| compound | system | method | remark | core-level Zn 2p binding-energy shift (relative to its element's mean in the defect-free film) [eV] |
|---|---|---|---|---|
| amorphous InGaZnO4 (cooled at 270 K/ps) | Zn atom (neighbours O at 1.90, 1.97 and 2.10 Å; H at 1.62 Å; nearest metal Zn at 2.83 Å; 1.62 Å from the defect) at an O vacancy holding two H (charge 0; as two H on metals; the missing O was bonded to 3 Zn; nearest metals Zn at 1.6 Å, Zn at 2.1 Å, Zn at 2.3 Å, Zn at 3.1 Å and In at 3.7 Å) | HSE06 ΔSCF on r2SCAN geometries | not checked against measurements; a learned potential made the glass | 0.10 |